DFT results

* K2MnGeF6 (R-3, No. 148), point defect Ag_Ge, 1 in every 4 substituted: GGA-PBEsol (remark: doubtful: the cell's symmetry or starting geometry may have kept it from a lower structure) substitution energy 0.9 eV
* Nb3Ir (Pm-3n, No. 223), point defect Sc_Nb, 1 in every 24 substituted: r2SCAN meta-GGA substitution energy 0.1 eV
* thortveitite (Sc2Si2O7) (C2/m), In substituting for Si, 1 in 8: r2SCAN meta-GGA substitution energy 7.2 eV
* double perovskite Sr2AlTaO6, point defect H_O, 1 in every 24 substituted: SOGGA11 substitution energy 5.6 eV
* ScHf2B6 (P-31m, No. 162), point defect Zr_Hf, 1 in every 12 substituted: GGA-PBEsol substitution energy 0.1 eV
* Pb6S4SeTe (Cm, No. 8), point defect P_S (site 4 of 4), 1 in every 12 substituted: rVV10 substitution energy 2.2 eV
* Sc9ZrAl2 (P4/mmm, No. 123), point defect Ge_Al, 1 in every 4 substituted: PET-MAD-S 1.6 (machine-learned potential) substitution energy -0.7 eV
* Bi2Se3O10 (C2/c, No. 15), point defect Al_Se (3-fold site), 1 in every 6 substituted: GGA-PBEsol substitution energy -2.4 eV
* ZrWMo2S8 (P3m1, No. 156), point defect In_Mo (site 2 of 2), 1 in every 8 substituted: r2SCAN meta-GGA (remark: doubtful: it includes the strain energy of another functional's geometry) substitution energy 4.6 eV
* V3Co (Pm-3n, No. 223), point defect Li_Co, 1 in every 8 substituted: HSE06 hybrid DFT substitution energy 2.4 eV
* YAu2Ga2 (I4/mmm), Li substituting for Ga, 1 in 10: r2SCAN+D3(BJ)+SOC (remark: doubtful: it includes the strain energy of another functional's geometry) substitution energy -0.2 eV
* Ir4PtAl5 (P4/mmm), Ge substituting for Al (next to 8 Ir), 1 in 20: SG4 (remark: doubtful: it includes the strain energy of another functional's geometry) substitution energy 1.8 eV